First-principles data

PBEsol run on NiSi (Pnma), Mg on Si's site (remark: not checked against measurements) finished: formation energy relative to that of Mg's most stable site (extreme Ni-rich limit, where a native defect costs no energy) = 0.00 eV, formation energy relative to that of Mg's most stable site (extreme Si-rich limit, where a native defect costs no energy) = 0.66 eV, formation energy relative to that of Mg's most stable site (chemical potentials midway between their two extremes) = 0.00 eV
PBEsol run on Al₃Ru₂ (No. 139), point defect Mg(Ru) (remark: not checked against measurements) finished: formation energy relative to that of Mg's most stable site (extreme Ru-rich limit, where a native defect costs no energy) = 2.74 eV, formation energy relative to that of Mg's most stable site (extreme Al-rich limit, where a native defect costs no energy) = 0.00 eV, formation energy relative to that of Mg's most stable site (chemical potentials midway between their two extremes) = 0.92 eV
RPBE run on Al3Nb (I4/mmm), Mg on Al's site, the 2b Al site, D022 structure (remark: not checked against measurements) finished: formation energy relative to that of Mg's most stable site (extreme Al-rich limit, where a native defect costs no energy) = 0.96 eV, formation energy relative to that of Mg's most stable site (extreme Nb-rich limit, where a native defect costs no energy) = 0.00 eV, formation energy relative to that of Mg's most stable site (chemical potentials midway between their two extremes) = 0.00 eV